LaPd5 [F-43m] by DFT (r2SCAN) → ΔE_f -0.53 eV per atom
CsRb2CdF5 (cesium rubidium cadmium fluoride) [#71] by DFT (PBEsol) → ΔE_f -2.55 eV per atom
MoVPt2S8 (molybdenum vanadium platinum sulfide) [#3] by r2SCAN+rVV10 → ΔE_f -0.68 eV per atom
BiPS4Te2 [#1] by RPA@r2SCAN (remark: doubtful: it includes the strain energy of another functional's geometry) → ΔE_f -0.19 eV per atom
Na2CaGe (sodium calcium germanide) [#225] by SCAN (remark: doubtful: it includes the strain energy of another functional's geometry) → ΔE_f -0.11 eV per atom
Zr-Cu-Ga compound Zr2CuGa3 [#166] by PET-OMat-S (machine-learned potential) → ΔE_f -0.50 eV per atom
Y2Co5As2 (yttrium cobalt arsenide) [#123] by DFT (PBEsol) → ΔE_f -0.37 eV per atom
Nb-Ni compound NbNi5 [#216] by hybrid DFT (HSE06) (remark: doubtful: it includes the strain energy of another functional's geometry) → ΔE_f -0.07 eV per atom
AgCrP2S6 [P2/c] by r2SCAN+rVV10 (remark: not the ground state) → ΔE_f -0.56 eV per atom
Ta3Mo5 [P4/mmm] by optB88-vdW (remark: doubtful: it includes the strain energy of another functional's geometry) → ΔE_f -0.19 eV per atom
Al2BaGeO6 [#148] by DFT (r2SCAN) → ΔE_f -2.91 eV per atom
Cs2Na3Br5 [C2/m] by DFT (LDA) (remark: doubtful: it includes the strain energy of another functional's geometry) → ΔE_f -1.87 eV per atom